DFT results

Within HSE06, a neutral C vacancy (next to 3 Ta and 3 Y) in Y2Ta2C3 (P-1) (35-atom cell) is found to have a DOS within ~0.4 eV of EF of 0.337 states/eV per atom. A Pb(Hf) center in hafnium zirconium nitride (Hf6Zr2N) (Fm-3m, cubic) (1 in 24) was studied in r²SCAN+SOC, where its DOS within ~0.4 eV of EF equals 0.994 states/eV per atom. A V(Ag)[0] center (next to 6 Ag and 8 Sc) in intermetallic Sc6Ag5Cu (Immm, orthorhombic) (24-atom cell) was studied in HSE06, where its DOS within ~0.4 eV of EF equals 0.597 states/eV per atom. Within vdW-DF3-opt1, intermetallic La2IrPd (P4/mmm, tetragonal) is found to have a DOS within ~0.4 eV of EF of 0.608 states/eV per atom.